Simulation summary

r2SCAN+rVV10 gives B2H6 on O-precovered W(110) (half monolayer, threefold hollows, 2×1 periodicity) (molecular adsorption, coverage 0.88 nm⁻²) (remark: at best metastable, as a reacted form is lower in r2SCAN+rVV10) a length of the shortest adsorbate-to-surface H-W bond of 2.12 angstrom and a largest change in B-H bond length on adsorption of 0.040 angstrom.